Q: What does r2SCAN give for an In atom (bonded to 5 O; 2.77 Å from the defect) at interstitial H (charge -1; as a hydroxyl; nearest metals Zn at 2.6 Å, In at 2.8 Å, In at 2.8 Å, Zn at 2.9 Å and Zn at 3.1 Å) in low-density amorphous structure of InGaZnO4 at 4.75 grams per cubic centimetre (remark: not checked against measurements; a learned potential made the glass; it may ionize in a larger cell; metals trap two of the electrons, and in HSE06 such forms are almost never as stable as charge +1; without the cell's charged background, about 0.2 eV higher per unit of positive charge; with the core hole its sign may differ)?
A: The initial-state indium 1s core-electron binding energy minus its mean value in the film without defects is -0.34 eV and the In 1s BE shift (initial state only, same atom, defective minus pristine) is 0.04 eV.